We ran PBE0-D3(BJ)//ωB97X-D3(BJ) on the gas-phase ion-pair formation e⁻ + BMe(OMe)2 → B(OMe)2⁺ + CH3⁻ + e⁻ (remark: not checked against measurements) and found that its thermochemical threshold energy at 0 K is 10.56 eV.

When gaseous GaCl2(NSi2H6) (NSi2H6: disilylamido) is calculated with PBE0-D3(BJ), the dipole moment is 1.34 D, the HOMO energy is -8.14 eV, the computed HOMO-LUMO gap is 6.51 eV, the zero-point energy is 156.0 kJ/mol, the standard entropy at 298 K is 436 J/(mol K) and the harmonic wavenumber of the strongest infrared band is 926 cm-1.

We ran ωB97M-V//PBE0-D3(BJ) on the gas-phase reaction Ni(CH2CHCH2)Cp → NiCp + CH2CHCH2 (remark: not checked against measurements; unsure, as CCSD(T) disagrees) and found that its reaction enthalpy at 298 K is 279.4 kJ/mol.

We ran RPBE-D3//r²SCAN+rVV10 on adsorbed Cl2 on Si(111):CH3 with every surface Si site bearing one CH3 (non-dissociative adsorption, θ = 0.87 nm⁻²) (remark: not checked against measurements; the gap nearly closes, so it's sensitive to the cell and method) and found that its adsorption energy (negative if bound) is -0.19 eV.

When atomic N adsorbed on Si0.5Ge0.5(100), with OH on each dimer's Si and H on its Ge, on alternate sides of the row (at an adsorbate coverage of 0.82 per square nanometre) is calculated with r²SCAN+rVV10 (remark: the gap nearly closes, so it's sensitive to the cell and method; one random arrangement of the alloy; a bond of the surface opens), the shortest bond from adsorbate N to surface Si is 1.66 Å.

We ran optB88-vdW//r²SCAN+rVV10 on the reaction [CH3O]* + Ru(PhEt)(Et-chd) → [CH3O]Ru(PhEt)* + Et-chd (Ru(PhEt)(Et-chd) = (1-ethyl-1,4-cyclohexadiene)(ethylbenzene)ruthenium) at a full inhibitor layer of trimethoxy(propyl)silane (bound by Si(nPr)(OMe)3 → SiC5H13O2* + CH3O*; 1.7 per nm²), less one molecule per cell, on clean TiN(100) surface (1.78 nm² of surface per supercell) (remark: not checked against measurements; a spectator ligand has slipped on or left its metal; from a constrained structure, not a true saddle) and found that its transition-state energy (relative to the separated reactants) is 1.52 eV and its activation barrier (from the adsorbed state) is 2.86 eV.

When gaseous MoH(SiH3O)Cl4 is calculated with ωB97X-D3(BJ) (remark: a species has a lower, rearranged form), the dipole moment is 1.40 D.

We ran PBE0-D3(BJ)//ωB97X-D3(BJ) on the gas-phase ion-pair formation e⁻ + Zr(NH2)2(NMe2)2 → Zr(NH2)2(NMe2)⁺ + NMe2⁻ + e⁻ (remark: not checked against measurements) and found that its thermochemical threshold energy at 0 K is 8.66 eV.